Relaxed structures from a DFT study of TaCl5 adsorbed on Si-terminated TaSi2(10-12) precovered with 13.8 H per nm²

They can include metastable forms and reference structures, such as a clean host or a free molecule. Learned potentials proposed many of the starting structures, and made any amorphous part.

A slab (Cl5H21Si60Ta28), relaxed in rev-vdW-DF2 with the first 45 atoms held:
114
Lattice="14.3049 0 0 -4.6427 10.6756 0 0 0 27.5" pbc="T T F"
Si 10.787 1.638 6
Si 6.519 2.264 6.038
Si -0.298 5.197 6
Si 9.74 5.822 6.038
Si 2.923 8.755 6
Si -1.344 9.381 6.038
Si 13.721 0.529 6.488
Si 2.636 4.087 6.488
Si 5.857 7.646 6.488
Ta 8.317 0.564 6.88
Si 4.068 1.101 6.86
Ta 11.538 4.123 6.88
Si 7.289 4.66 6.86
Ta 0.454 7.681 6.88
Si 10.509 8.218 6.86
Ta 0.257 3.004 7.31
Ta 3.478 6.563 7.31
Ta 6.698 10.121 7.31
Ta 1.67 0.107 7.74
Ta 4.891 3.665 7.74
Ta 8.112 7.224 7.74
Si 9.069 3.049 7.759
Si -2.015 6.607 7.759
Si 1.205 10.166 7.759
Si 12.182 1.921 8.132
Si 1.098 5.48 8.132
Si 4.319 9.038 8.132
Si 6.761 2.045 8.581
Si 2.493 2.671 8.62
Si 9.981 5.604 8.581
Si 5.714 6.229 8.62
Si -1.103 9.162 8.581
Si 8.935 9.788 8.62
Si 9.695 0.936 9.069
Si -1.389 4.494 9.069
Si 1.831 8.053 9.069
Si 0.042 1.508 9.442
Si 3.263 5.067 9.442
Si 6.483 8.625 9.442
Ta 4.291 0.971 9.461
Ta 7.512 4.53 9.461
Ta 10.733 8.088 9.461
Ta 10.536 3.411 9.891
Ta -0.548 6.97 9.891
Ta 2.672 10.528 9.891
Ta 11.948 0.5 10.3
Si 5.044 3.487 10.326
Ta 0.876 4.069 10.312
Si 8.255 6.996 10.328
Ta 4.084 7.638 10.295
Si -2.811 10.611 10.318
Si 8.189 2.288 10.707
Si 11.405 5.835 10.664
Si 0.318 9.403 10.676
Si 12.777 3.06 11.132
Si 1.707 6.636 11.16
Si 9.214 9.612 11.22
Si 4.932 10.163 11.157
Si 5.922 6.05 11.318
Si 2.713 2.498 11.484
Si 8.948 4.889 11.614
Si 5.676 1.364 11.674
Si -2.207 8.466 11.667
Ta 0.256 1.42 12.049
Ta 3.487 5.006 12.046
Ta 6.796 8.515 12.018
Si 10.353 1.909 12.088
Si -0.705 5.434 12.098
Si 2.55 8.975 12.096
Ta 3.399 0.148 12.431
Ta 6.627 3.755 12.376
Ta 9.709 7.344 12.503
Ta 11.193 4.416 12.839
Si 12.079 0.402 12.933
Ta 7.943 0.846 12.876
Si 4.35 7.508 12.938
Ta 0.068 7.963 12.873
Si 1.021 3.939 12.967
H 8.277 8.417 13.313
Si 4.342 3.006 13.449
Si 7.285 6.137 13.429
Si -3.693 10.024 13.407
Si -2.283 6.741 13.503
Si 1.007 10.29 13.496
Si 13.02 2.8 13.687
H 0.753 1.093 13.778
H 3.847 4.64 13.811
Si 1.818 6.195 13.797
Si 5.188 9.863 13.78
H 8.875 6.346 13.928
H -2.131 10.218 13.992
H 4.307 0.513 14.083
Si 8.461 3.245 14.113
H 5.92 3.538 14.085
H 10.67 7.56 14.159
H 9.977 3.826 14.25
H 8.856 1.608 14.369
H 11.802 5.357 14.445
H -1.194 7.518 14.427
H 0.877 8.848 14.408
H 6.716 0.4 14.452
H 3.915 2.648 14.833
H 6.737 6.492 14.783
H -4.171 9.766 14.798
H -0.951 2.433 15.175
H 2.175 5.987 15.246
H 5.516 9.567 15.222
H 8.258 3.498 15.581
Cl 1.393 1.902 16.499
Cl 12.942 0.161 16.711
Cl -0.349 4.649 16.797
Cl 11.234 2.893 16.996
Ta -0.8 2.383 17.164
Cl -0.553 2.285 19.423

A slab (Cl5H21Si60Ta28), relaxed in rev-vdW-DF2 with the first 45 atoms held:
114
Lattice="14.3049 0 0 -4.6427 10.6756 0 0 0 27.5" pbc="T T F"
Si 10.787 1.638 6
Si 6.519 2.264 6.038
Si -0.298 5.197 6
Si 9.74 5.822 6.038
Si 2.923 8.755 6
Si -1.344 9.381 6.038
Si 13.721 0.529 6.488
Si 2.636 4.087 6.488
Si 5.857 7.646 6.488
Ta 8.317 0.564 6.88
Si 4.068 1.101 6.86
Ta 11.538 4.123 6.88
Si 7.289 4.66 6.86
Ta 0.454 7.681 6.88
Si 10.509 8.218 6.86
Ta 0.257 3.004 7.31
Ta 3.478 6.563 7.31
Ta 6.698 10.121 7.31
Ta 1.67 0.107 7.74
Ta 4.891 3.665 7.74
Ta 8.112 7.224 7.74
Si 9.069 3.049 7.759
Si -2.015 6.607 7.759
Si 1.205 10.166 7.759
Si 12.182 1.921 8.132
Si 1.098 5.48 8.132
Si 4.319 9.038 8.132
Si 6.761 2.045 8.581
Si 2.493 2.671 8.62
Si 9.981 5.604 8.581
Si 5.714 6.229 8.62
Si -1.103 9.162 8.581
Si 8.935 9.788 8.62
Si 9.695 0.936 9.069
Si -1.389 4.494 9.069
Si 1.831 8.053 9.069
Si 0.042 1.508 9.442
Si 3.263 5.067 9.442
Si 6.483 8.625 9.442
Ta 4.291 0.971 9.461
Ta 7.512 4.53 9.461
Ta 10.733 8.088 9.461
Ta 10.536 3.411 9.891
Ta -0.548 6.97 9.891
Ta 2.672 10.528 9.891
Ta 11.938 0.497 10.286
Si 5.044 3.482 10.317
Ta 0.873 4.061 10.307
Si 8.26 7 10.329
Ta 4.084 7.633 10.299
Si -2.822 10.608 10.321
Si 8.187 2.292 10.705
Si 11.397 5.845 10.656
Si 0.317 9.4 10.676
Si 1.7 6.635 11.146
Si 12.781 3.069 11.243
Si 9.211 9.618 11.234
Si 4.931 10.156 11.15
Si 5.93 6.049 11.317
Si 2.742 2.479 11.379
Si 8.933 4.89 11.602
Si 5.695 1.361 11.657
Si -2.202 8.464 11.679
Ta 3.514 5.01 12.029
Ta 6.782 8.516 12.031
Ta 0.276 1.427 12.052
Si 10.37 1.916 12.097
Si -0.731 5.417 12.117
Si 2.533 8.985 12.077
Ta 3.408 0.164 12.429
Ta 6.616 3.75 12.367
Ta 9.717 7.343 12.498
Ta 11.145 4.427 12.814
Si 12.062 0.283 12.906
Ta 7.955 0.841 12.871
Si 1.171 4.168 12.913
Si 4.304 7.507 12.939
Ta 0.084 7.972 12.882
H 8.253 8.371 13.325
Si 4.295 2.974 13.417
Si 7.285 6.121 13.429
Si -3.641 9.995 13.391
H 0.853 2.723 13.527
Si -2.287 6.723 13.522
Si 1.015 10.3 13.496
H 0.499 0.907 13.793
Si 12.582 2.421 13.835
H 3.961 4.675 13.773
Si 2.035 6.433 13.821
Si 5.077 9.773 13.797
H 8.872 6.326 13.917
H -2.104 10.306 14.013
H 4.321 0.534 14.074
Si 8.408 3.25 14.125
H 5.883 3.408 14.056
H 9.888 3.901 14.224
H 10.666 7.517 14.174
H 6.727 0.408 14.446
H 8.851 1.619 14.364
H 11.787 5.337 14.441
H -1.184 7.486 14.434
H 0.853 8.88 14.425
H 3.833 2.681 14.807
H 6.717 6.516 14.764
H -4.073 9.668 14.783
H 5.457 9.52 15.234
H 2.346 6.113 15.261
H 8.198 3.476 15.594
Cl 1.15 1.812 16.186
Cl -0.633 4.519 16.343
Cl 8.09 10.666 16.289
Ta 13.2 2.25 16.689
Cl 10.905 2.705 16.774
Cl -0.85 2.162 18.969

A slab (Cl5H21Si60Ta28), relaxed in rev-vdW-DF2 with the first 45 atoms held:
114
Lattice="14.3049 0 0 -4.6427 10.6756 0 0 0 27.5" pbc="T T F"
Si 10.787 1.638 6
Si 6.519 2.264 6.038
Si -0.298 5.197 6
Si 9.74 5.822 6.038
Si 2.923 8.755 6
Si -1.344 9.381 6.038
Si 13.721 0.529 6.488
Si 2.636 4.087 6.488
Si 5.857 7.646 6.488
Ta 8.317 0.564 6.88
Si 4.068 1.101 6.86
Ta 11.538 4.123 6.88
Si 7.289 4.66 6.86
Ta 0.454 7.681 6.88
Si 10.509 8.218 6.86
Ta 0.257 3.004 7.31
Ta 3.478 6.563 7.31
Ta 6.698 10.121 7.31
Ta 1.67 0.107 7.74
Ta 4.891 3.665 7.74
Ta 8.112 7.224 7.74
Si 9.069 3.049 7.759
Si -2.015 6.607 7.759
Si 1.205 10.166 7.759
Si 12.182 1.921 8.132
Si 1.098 5.48 8.132
Si 4.319 9.038 8.132
Si 6.761 2.045 8.581
Si 2.493 2.671 8.62
Si 9.981 5.604 8.581
Si 5.714 6.229 8.62
Si -1.103 9.162 8.581
Si 8.935 9.788 8.62
Si 9.695 0.936 9.069
Si -1.389 4.494 9.069
Si 1.831 8.053 9.069
Si 0.042 1.508 9.442
Si 3.263 5.067 9.442
Si 6.483 8.625 9.442
Ta 4.291 0.971 9.461
Ta 7.512 4.53 9.461
Ta 10.733 8.088 9.461
Ta 10.536 3.411 9.891
Ta -0.548 6.97 9.891
Ta 2.672 10.528 9.891
Ta 11.961 0.506 10.31
Si 5.035 3.437 10.329
Ta 0.863 4.08 10.298
Si 8.268 7.053 10.321
Ta 4.084 7.622 10.303
Si -2.814 10.603 10.323
Si 8.182 2.277 10.664
Si 11.404 5.846 10.677
Si 0.327 9.404 10.707
Si 12.79 3.07 11.127
Si 5.988 6.054 11.216
Si 1.713 6.61 11.159
Si 4.914 10.182 11.155
Si 2.701 2.491 11.32
Si 9.157 9.611 11.487
Si 5.734 1.328 11.62
Si 8.883 4.905 11.652
Si -2.195 8.482 11.68
Ta 0.263 1.441 12.046
Ta 3.568 4.955 12.019
Ta 6.699 8.536 12.047
Si 10.377 1.879 12.092
Si -0.67 5.423 12.102
Si 2.491 9.028 12.091
Ta 3.412 0.197 12.376
Ta 9.831 7.26 12.43
Ta 6.495 3.791 12.502
Ta 7.984 0.859 12.839
Si 1.122 3.958 12.946
Ta 11.152 4.408 12.871
Si 4.234 7.546 12.931
Ta 0.077 7.967 12.88
Si 12.095 0.388 12.969
H 5.051 4.852 13.311
Si 4.075 2.583 13.425
Si 7.354 6.458 13.418
Si 8.806 3.186 13.498
Si -2.218 6.741 13.503
Si -3.503 10.132 13.45
Si 12.951 2.719 13.678
H 0.635 1.085 13.812
Si 1.985 6.327 13.78
H 7.212 8.224 13.773
Si 5.218 9.949 13.814
H 5.666 2.794 13.927
H 8.928 6.608 13.974
H 2.709 0.02 14.089
H 10.736 7.609 14.094
Si 0.605 10.362 14.112
H 7.456 4.028 14.151
H 6.777 0.243 14.254
H 8.614 1.793 14.444
H 9.886 3.983 14.415
H 11.933 5.318 14.412
H 0.988 8.723 14.375
H -1.153 7.532 14.456
H 3.535 2.938 14.78
H 6.869 6.249 14.82
H -3.921 9.745 14.827
H -0.981 2.413 15.169
H 2.306 6.022 15.222
H 5.512 9.632 15.26
H 0.399 10.623 15.579
Cl 1.361 1.891 16.546
Cl 12.945 0.112 16.67
Cl -0.421 4.608 16.785
Cl 11.173 2.809 16.967
Ta -0.849 2.338 17.16
Cl -0.652 2.243 19.423

A slab (Cl5H21Si60Ta28), relaxed in rev-vdW-DF2 with the first 45 atoms held:
114
Lattice="14.3049 0 0 -4.6427 10.6756 0 0 0 27.5" pbc="T T F"
Si 10.787 1.638 6
Si 6.519 2.264 6.038
Si -0.298 5.197 6
Si 9.74 5.822 6.038
Si 2.923 8.755 6
Si -1.344 9.381 6.038
Si 13.721 0.529 6.488
Si 2.636 4.087 6.488
Si 5.857 7.646 6.488
Ta 8.317 0.564 6.88
Si 4.068 1.101 6.86
Ta 11.538 4.123 6.88
Si 7.289 4.66 6.86
Ta 0.454 7.681 6.88
Si 10.509 8.218 6.86
Ta 0.257 3.004 7.31
Ta 3.478 6.563 7.31
Ta 6.698 10.121 7.31
Ta 1.67 0.107 7.74
Ta 4.891 3.665 7.74
Ta 8.112 7.224 7.74
Si 9.069 3.049 7.759
Si -2.015 6.607 7.759
Si 1.205 10.166 7.759
Si 12.182 1.921 8.132
Si 1.098 5.48 8.132
Si 4.319 9.038 8.132
Si 6.761 2.045 8.581
Si 2.493 2.671 8.62
Si 9.981 5.604 8.581
Si 5.714 6.229 8.62
Si -1.103 9.162 8.581
Si 8.935 9.788 8.62
Si 9.695 0.936 9.069
Si -1.389 4.494 9.069
Si 1.831 8.053 9.069
Si 0.042 1.508 9.442
Si 3.263 5.067 9.442
Si 6.483 8.625 9.442
Ta 4.291 0.971 9.461
Ta 7.512 4.53 9.461
Ta 10.733 8.088 9.461
Ta 10.536 3.411 9.891
Ta -0.548 6.97 9.891
Ta 2.672 10.528 9.891
Ta 11.944 0.497 10.279
Si 5.04 3.48 10.341
Ta 0.866 4.069 10.301
Si 8.256 6.996 10.33
Ta 4.088 7.638 10.297
Si -2.816 10.602 10.323
Si 8.188 2.304 10.72
Si 11.406 5.843 10.659
Si 0.318 9.402 10.673
Si 12.773 3.053 11.206
Si 1.705 6.622 11.157
Si 9.214 9.606 11.226
Si 4.932 10.175 11.15
Si 5.935 6.038 11.291
Si 2.703 2.489 11.392
Si 5.708 1.352 11.633
Si 8.914 4.89 11.641
Si -2.197 8.469 11.671
Ta 0.259 1.413 12.036
Ta 3.498 4.997 12.047
Ta 6.786 8.536 11.998
Si 10.377 1.903 12.108
Si -0.7 5.426 12.101
Si 2.544 8.965 12.079
Ta 3.422 0.18 12.43
Ta 6.612 3.759 12.441
Ta 9.739 7.335 12.501
Ta 11.163 4.422 12.831
Si 12.112 0.358 12.904
Ta 7.952 0.825 12.866
Si 1.028 3.902 12.947
Si 4.317 7.474 12.934
Ta 0.073 7.959 12.871
H 8.263 8.38 13.304
Si 4.186 2.902 13.425
Si 7.291 6.306 13.438
Si -3.671 10.022 13.408
Si -2.272 6.731 13.508
Si 1.024 10.279 13.488
H 0.757 1.054 13.758
Si 12.989 2.706 13.786
H 3.883 4.622 13.797
Si 1.776 6.138 13.794
Si 5.096 9.745 13.759
H 8.89 6.357 13.944
H 5.782 3.07 13.994
H 6.906 4.728 13.991
H -2.111 10.257 13.992
H 4.335 0.535 14.072
Si 8.563 3.14 14.08
H 10.686 7.569 14.157
H 10.017 3.858 14.275
H 6.737 0.381 14.441
H 8.881 1.506 14.39
H 11.8 5.358 14.439
H -1.181 7.513 14.425
H 0.878 8.846 14.409
H 3.704 2.667 14.82
H 6.797 6.707 14.799
H -4.129 9.762 14.805
H 2.136 5.941 15.243
H 5.448 9.516 15.207
H 8.307 3.436 15.53
Cl 1.203 2.031 16.134
Cl 12.69 0.281 16.224
Cl -0.569 4.784 16.438
Ta -1.032 2.504 16.699
Cl 10.999 3.009 16.827
Cl -0.653 2.289 18.952

A slab (Cl5H21Si60Ta28), relaxed in rev-vdW-DF2 with the first 45 atoms held:
114
Lattice="14.3049 0 0 -4.6427 10.6756 0 0 0 27.5" pbc="T T F"
Si 10.787 1.638 6
Si 6.519 2.264 6.038
Si -0.298 5.197 6
Si 9.74 5.822 6.038
Si 2.923 8.755 6
Si -1.344 9.381 6.038
Si 13.721 0.529 6.488
Si 2.636 4.087 6.488
Si 5.857 7.646 6.488
Ta 8.317 0.564 6.88
Si 4.068 1.101 6.86
Ta 11.538 4.123 6.88
Si 7.289 4.66 6.86
Ta 0.454 7.681 6.88
Si 10.509 8.218 6.86
Ta 0.257 3.004 7.31
Ta 3.478 6.563 7.31
Ta 6.698 10.121 7.31
Ta 1.67 0.107 7.74
Ta 4.891 3.665 7.74
Ta 8.112 7.224 7.74
Si 9.069 3.049 7.759
Si -2.015 6.607 7.759
Si 1.205 10.166 7.759
Si 12.182 1.921 8.132
Si 1.098 5.48 8.132
Si 4.319 9.038 8.132
Si 6.761 2.045 8.581
Si 2.493 2.671 8.62
Si 9.981 5.604 8.581
Si 5.714 6.229 8.62
Si -1.103 9.162 8.581
Si 8.935 9.788 8.62
Si 9.695 0.936 9.069
Si -1.389 4.494 9.069
Si 1.831 8.053 9.069
Si 0.042 1.508 9.442
Si 3.263 5.067 9.442
Si 6.483 8.625 9.442
Ta 4.291 0.971 9.461
Ta 7.512 4.53 9.461
Ta 10.733 8.088 9.461
Ta 10.536 3.411 9.891
Ta -0.548 6.97 9.891
Ta 2.672 10.528 9.891
Ta 11.961 0.506 10.31
Si 5.035 3.437 10.329
Ta 0.863 4.08 10.298
Si 8.268 7.053 10.321
Ta 4.085 7.623 10.303
Si -2.814 10.603 10.323
Si 8.182 2.277 10.664
Si 11.404 5.846 10.677
Si 0.327 9.404 10.707
Si 12.79 3.069 11.125
Si 5.988 6.054 11.216
Si 1.713 6.611 11.159
Si 4.915 10.183 11.156
Si 2.701 2.49 11.32
Si 9.156 9.611 11.486
Si 5.733 1.328 11.621
Si 8.882 4.905 11.652
Si -2.195 8.482 11.68
Ta 0.262 1.44 12.046
Ta 3.567 4.953 12.019
Ta 6.698 8.536 12.046
Si 10.378 1.88 12.094
Si -0.671 5.425 12.102
Si 2.49 9.03 12.091
Ta 3.412 0.197 12.376
Ta 9.831 7.26 12.43
Ta 6.493 3.791 12.503
Ta 7.984 0.859 12.84
Si 1.12 3.965 12.946
Ta 11.153 4.41 12.872
Si 4.236 7.551 12.931
Ta 0.077 7.968 12.88
Si 12.102 0.398 12.968
H 5.049 4.852 13.313
Si 4.075 2.583 13.425
Si 7.353 6.459 13.419
Si 8.807 3.188 13.497
Si -2.218 6.743 13.504
Si -3.505 10.133 13.451
Si 12.981 2.752 13.678
H 0.642 1.09 13.811
Si 2 6.345 13.781
H 7.215 8.228 13.773
Si 5.239 9.968 13.816
H 5.667 2.794 13.927
H 8.928 6.608 13.974
H 2.708 0.018 14.089
H 10.735 7.612 14.094
Si 0.607 10.365 14.111
H 7.456 4.029 14.15
H 6.779 0.246 14.257
H 8.616 1.795 14.443
H 9.886 3.984 14.414
H 11.933 5.321 14.412
H 0.99 8.725 14.375
H -1.153 7.535 14.457
H 3.537 2.936 14.78
H 6.869 6.25 14.821
H -3.925 9.749 14.828
H -0.965 2.433 15.169
H 2.316 6.031 15.222
H 5.529 9.649 15.261
H 0.4 10.625 15.578
Cl 1.381 1.912 16.543
Cl 12.951 0.157 16.695
Cl -0.376 4.646 16.76
Cl 11.204 2.875 16.977
Ta -0.822 2.383 17.161
Cl -0.614 2.312 19.424

A slab (Cl5H21Si60Ta28), relaxed in rev-vdW-DF2 with the first 45 atoms held:
114
Lattice="14.3049 0 0 -4.6427 10.6756 0 0 0 27.5" pbc="T T F"
Si 10.787 1.638 6
Si 6.519 2.264 6.038
Si -0.298 5.197 6
Si 9.74 5.822 6.038
Si 2.923 8.755 6
Si -1.344 9.381 6.038
Si 13.721 0.529 6.488
Si 2.636 4.087 6.488
Si 5.857 7.646 6.488
Ta 8.317 0.564 6.88
Si 4.068 1.101 6.86
Ta 11.538 4.123 6.88
Si 7.289 4.66 6.86
Ta 0.454 7.681 6.88
Si 10.509 8.218 6.86
Ta 0.257 3.004 7.31
Ta 3.478 6.563 7.31
Ta 6.698 10.121 7.31
Ta 1.67 0.107 7.74
Ta 4.891 3.665 7.74
Ta 8.112 7.224 7.74
Si 9.069 3.049 7.759
Si -2.015 6.607 7.759
Si 1.205 10.166 7.759
Si 12.182 1.921 8.132
Si 1.098 5.48 8.132
Si 4.319 9.038 8.132
Si 6.761 2.045 8.581
Si 2.493 2.671 8.62
Si 9.981 5.604 8.581
Si 5.714 6.229 8.62
Si -1.103 9.162 8.581
Si 8.935 9.788 8.62
Si 9.695 0.936 9.069
Si -1.389 4.494 9.069
Si 1.831 8.053 9.069
Si 0.042 1.508 9.442
Si 3.263 5.067 9.442
Si 6.483 8.625 9.442
Ta 4.291 0.971 9.461
Ta 7.512 4.53 9.461
Ta 10.733 8.088 9.461
Ta 10.536 3.411 9.891
Ta -0.548 6.97 9.891
Ta 2.672 10.528 9.891
Ta 11.943 0.509 10.299
Si 5.048 3.487 10.326
Ta 0.878 4.067 10.311
Si 8.253 6.989 10.334
Ta 4.083 7.64 10.296
Si -2.818 10.607 10.324
Si 8.191 2.289 10.71
Si 11.402 5.837 10.663
Si 0.321 9.406 10.676
Si 1.708 6.633 11.147
Si 12.778 3.063 11.156
Si 9.189 9.605 11.179
Si 4.933 10.171 11.158
Si 5.921 6.048 11.323
Si 2.706 2.487 11.489
Si 8.95 4.885 11.622
Si -2.181 8.454 11.641
Si 5.666 1.363 11.679
Ta 3.479 4.997 12.048
Ta 6.783 8.511 12.016
Ta 0.245 1.4 12.059
Si 10.358 1.912 12.098
Si -0.702 5.43 12.091
Si 2.547 8.985 12.098
Ta 3.388 0.136 12.436
Ta 6.629 3.754 12.381
Ta 9.725 7.371 12.508
Ta 11.202 4.425 12.838
Si 12.099 0.424 12.931
Ta 7.936 0.852 12.878
Si 4.333 7.524 12.939
Ta 0.082 7.959 12.87
Si 1.04 3.971 12.961
H 8.279 8.434 13.31
Si 7.293 6.15 13.43
Si -3.72 9.966 13.358
Si 4.347 3.011 13.451
Si -2.261 6.741 13.494
Si 0.999 10.297 13.503
H 0.761 1.08 13.779
Si -1.154 2.918 13.804
H 3.866 4.654 13.81
Si 1.932 6.309 13.795
Si 5.22 9.906 13.771
H 8.878 6.365 13.924
H -2.166 10.131 13.966
H 4.29 0.501 14.096
Si 8.471 3.249 14.111
H 5.921 3.558 14.092
H 10.706 7.612 14.138
H 9.999 3.81 14.255
H 8.854 1.609 14.371
H 11.834 5.349 14.443
H -1.155 7.493 14.413
H 0.867 8.864 14.411
H 6.709 0.415 14.456
H 3.916 2.646 14.833
H 6.746 6.493 14.787
H -4.179 9.822 14.85
H 2.244 6.047 15.248
H 5.514 9.578 15.214
H -0.859 2.655 15.256
H 8.271 3.504 15.58
Cl 12.687 0.223 16.488
Cl 1.467 1.326 16.45
Cl 9.177 7.863 16.611
Cl -2.084 8.955 16.701
Ta -4.184 9.966 16.962
Cl -4.24 10.08 19.224

A slab (Cl5H21Si60Ta28), relaxed in rev-vdW-DF2 with the first 45 atoms held:
114
Lattice="14.3049 0 0 -4.6427 10.6756 0 0 0 27.5" pbc="T T F"
Si 10.787 1.638 6
Si 6.519 2.264 6.038
Si -0.298 5.197 6
Si 9.74 5.822 6.038
Si 2.923 8.755 6
Si -1.344 9.381 6.038
Si 13.721 0.529 6.488
Si 2.636 4.087 6.488
Si 5.857 7.646 6.488
Ta 8.317 0.564 6.88
Si 4.068 1.101 6.86
Ta 11.538 4.123 6.88
Si 7.289 4.66 6.86
Ta 0.454 7.681 6.88
Si 10.509 8.218 6.86
Ta 0.257 3.004 7.31
Ta 3.478 6.563 7.31
Ta 6.698 10.121 7.31
Ta 1.67 0.107 7.74
Ta 4.891 3.665 7.74
Ta 8.112 7.224 7.74
Si 9.069 3.049 7.759
Si -2.015 6.607 7.759
Si 1.205 10.166 7.759
Si 12.182 1.921 8.132
Si 1.098 5.48 8.132
Si 4.319 9.038 8.132
Si 6.761 2.045 8.581
Si 2.493 2.671 8.62
Si 9.981 5.604 8.581
Si 5.714 6.229 8.62
Si -1.103 9.162 8.581
Si 8.935 9.788 8.62
Si 9.695 0.936 9.069
Si -1.389 4.494 9.069
Si 1.831 8.053 9.069
Si 0.042 1.508 9.442
Si 3.263 5.067 9.442
Si 6.483 8.625 9.442
Ta 4.291 0.971 9.461
Ta 7.512 4.53 9.461
Ta 10.733 8.088 9.461
Ta 10.536 3.411 9.891
Ta -0.548 6.97 9.891
Ta 2.672 10.528 9.891
Ta 11.935 0.504 10.29
Si 5.069 3.469 10.338
Si 8.273 7.002 10.312
Ta 4.07 7.637 10.285
Si -2.842 10.551 10.34
Ta 0.866 4.064 10.36
Si 8.18 2.302 10.71
Si 11.429 5.855 10.66
Si 0.297 9.406 10.701
Si 1.686 6.624 11.134
Si 4.921 10.152 11.095
Si 2.808 2.478 11.155
Si 12.799 3.024 11.154
Si 5.91 6.023 11.198
Si 9.184 9.556 11.179
Si 5.714 1.352 11.666
Si 8.934 4.872 11.651
Si -2.133 8.422 11.701
Si -0.755 5.445 12.034
Si 2.505 9 12.019
Ta 0.269 1.356 12.149
Si 10.303 1.909 12.146
Ta 3.504 4.989 12.05
Ta 6.691 8.479 12.081
Ta 3.335 0.236 12.446
Ta 6.59 3.825 12.457
Ta 9.794 7.371 12.55
Ta 11.18 4.399 12.778
Si 12.08 0.327 12.886
Ta 7.974 0.842 12.862
Si 4.315 7.578 12.9
Ta 0.148 7.926 12.924
Si 1.235 3.955 12.953
H 1.982 1.443 13.14
Si 7.47 6.267 13.107
Si 4.179 2.901 13.407
Si -3.633 9.712 13.532
Si 0.923 10.412 13.524
Si 5.256 10.003 13.635
H -0.026 2.42 13.658
H 4.115 4.714 13.745
Si 2.245 6.488 13.656
H 9.019 8.543 13.697
H 0.159 0.416 13.76
Si 8.83 3.213 13.79
Si -2.215 6.608 13.797
H 6.825 7.634 13.814
Si 12.543 2.449 13.855
H 5.812 3.009 13.975
H 6.745 5.139 14.021
H 0.616 6.411 13.952
H 8.853 6.484 14.013
H -2.036 10.15 13.96
H 4.197 0.548 14.135
H 10.649 7.423 14.178
H 10.124 4.243 14.27
H 0.643 4.283 14.306
H 11.82 4.956 14.408
H 3.719 2.729 14.822
Ta 2.498 9.081 14.978
H -3.691 9.629 15.034
Cl 7.557 0.865 15.345
H 12.78 2.199 15.326
H 8.676 3.236 15.291
H -1.929 6.862 15.25
Cl 0.087 8.445 15.408
Cl 5.116 9.288 15.71
Cl 2.644 6.518 15.784
Cl 2.378 9.259 17.359
